Computed values

Calculations on aqueous Si–N hydrolysis of the Si(NH2)2(OH)-NHSiH3 cluster model of SiN_x with water as the attacking species (associative pathway in pure water, 6 extra explicit H2O) with PBE0-D3(BJ)/SMD//B3LYP-D4 (remark: this method missed its lab check; in ωB97M-V/SMD it lies below a neighboring minimum, so is no barrier from that side) yield a first transition-state free energy referenced to the reactants at infinite separation (silicon–oxygen bond formation, 25 °C) of 43.9 kJ/mol, a relative Gibbs energy of TS2 (hydrogen transfer, 25 °C, separated reactants as zero) of 35.2 kJ/mol, a Gibbs energy ΔG of transition state 3 (involving 2 hydrogen transfers) at 25 °C referenced to the reactants at infinite separation of 29.0 kJ/mol, a Gibbs free energy of TS5 (H transfer) relative to the separated reactants at 25 °C of 11.6 kJ/mol and a ΔG(TS6, Si–N cleavage) vs. separated reactants at 25 °C of 3.5 kJ/mol.

With LC-ωPBE-D3(BJ)/SMD//B3LYP-D4, we obtain for the aqueous Si-O bond scission in Si(NH2)2(OH)-OSiH3, a silicon oxynitride cluster, by HF in the presence of H3PO4 (3 extra explicit H2O, [preassociated etchant] = 1 M, associative mechanism) (remark: this method missed its lab check; no saddle was found, so a constrained structure stands in for it) a first transition-state free energy referenced to the reactants at infinite separation (silicon–fluorine bond formation, 25 °C) of 2.1 kJ/mol.